Calculated properties

| Crystal | Symmetry | System | Method | Remark | ΔE_f [eV] |
|---|---|---|---|---|---|
| Sr2Pd3AlSi4 | P-4m2, No. 115 | neutral native Al interstitial, supercell size: 30 atoms, reference: pure elements | r²SCAN | doubtful: the cell, or its vacuum, may be too small for this result | 1.57 |
| MgCdZn2Se4 | P3m1 | neutral Zn interstitial, 32-atom cell, from the pure elements | HSE06 | - | 2.22 |
| Nb14WFe | P4/mmm, No. 123 | neutral Nb monovacancy (site 2 of 5), supercell size: 32 atoms, reference: pure elements | PET-OMat-S (machine-learned potential) | - | 2.32 |
| Sr3ScTi2O9 | P-3m1 | neutral Sr vacancy (site 2 of 2), 30-atom cell, from the pure elements | r²SCAN+SOC | doubtful: it includes the strain energy of another functional's geometry | 9.93 |
| InGa3Te3S | P3m1, No. 156 | neutral Te monovacancy (site 2 of 3), supercell size: 32 atoms, reference: pure elements | HSE06+D3(BJ) | doubtful: it includes the strain energy of another functional's geometry | 3.11 |
| Ba3LaTi4O12 | P4/mmm, No. 123 | neutral O monovacancy (site 1 of 3), supercell size: 40 atoms, reference: pure elements | MACE-MPA-0 (machine-learned potential) | - | 5.96 |
| LuSi2NbO8 | I-4, No. 82 | neutral Si monovacancy (site 2 of 2), supercell size: 48 atoms, reference: pure elements | PBEsol | - | 13.72 |
| MnHfAs2O8 | I-4m2, No. 119 | neutral As monovacancy (site 2 of 2), supercell size: 36 atoms, reference: pure elements | r²SCAN+rVV10 | not the ground state; doubtful | 8.12 |